Calculated properties

crystal	space group	method	strongest infrared line [cm-1]	strongest infrared line's intensity [km/mol]	total infrared intensity [km/mol]	highest polar longitudinal frequency [cm-1]
MnSe2O5	C2/c	r²SCAN+U and HSE06	525	1506	4770	912
BaCaTi2N4	P4mm	r²SCAN	411	10075	15353	862
Ag2HgSiSe2S2	C2	r²SCAN	444	681	2381	524
TlErS2	R-3m	r²SCAN+rVV10 and r²SCAN	180	1235	1913	294
Na2B2O4(OH)4·6H2O	P-1	r²SCAN+rVV10 and r²SCAN	3513	5384	26504	3728
Sr3InCrO6	R-3c	r²SCAN+U and HSE06	305	1386	6982	605
Na5TbMo4O16	I41/a	r²SCAN	769	4770	15002	950
BaLaAgTeS2	Cmcm	r²SCAN+rVV10 and r²SCAN	165	677	1828	258